Formula	System	Functional	Remark	Result
pristine (0001) facet of β-phase Si3N4	N atom (bonded to H and 2 C, and to Si of the surface; donating an H bond to N) of intact adsorbed HNMe2, adsorption density 0.67 nm⁻²	r²SCAN on r²SCAN+rVV10 geometries	the surface is metastable, as it has a lower form	Bader charge of N (ground state) -1.42 e; Bader charge of N (with the core hole, counting its charge) -1.31 e; adsorbate's gain of Bader electrons with the core hole (which overstates the charge transfer) 0.22
alpha-quartz SiO2	complex formed by nitrogen at the oxygen position and germanium at the silicon position, charge -1, atom: N with 1 Si at 1.63 Å and 1 Ge at 1.72 Å, part of the defect	r²SCAN	-	Bader charge of N (ground state) -1.89 e